DFT results

GdCuAuGe24Si32P5 [P1] / r2SCAN meta-GGA / volume: 21.1 Å³/atom
RbTcO$_3$ [Pm$\bar{3}$m] / r2SCAN+rVV10 / volume: 12.1 Å³/atom
Y$_3$CuSiSe$_7$ [P6$_3$] / HSE06 hybrid DFT / volume: 23.0 Å³/atom
Mn$_2$Al$_3$Si$_2$ [Cm] / r2SCAN meta-GGA / volume: 13.2 Å³/atom